Simulation summary

La4SnSe3 (I4/mmm, No. 139), uniaxial [100] strain of -0.8% by SG4 => volume 28.7 Å³ per atom
Y2IrSi (Amm2, No. 38), uniaxial [001] strain of -2% by r²SCAN => volume 21.9 Å³ per atom
In4GaAs3Sb2 (R3m), +1% biaxial strain in the (11-20) plane by r²SCAN (remark: without LO-TO splitting) => top optical phonon 218 cm⁻¹
Sn2Te5 (C2/m, No. 12) by r²SCANh => calculated smallest direct gap 1.179 eV